DFT results

Calculations on a neutral Ag vacancy (next to 6 Ag and 8 Ca) in Ca4Ag3Ge (R-3m) (32-atom cell, from the pure elements) with mBEEF (remark: doubtful: it includes the strain energy of another functional's geometry) yield a formation energy of 0.80 eV.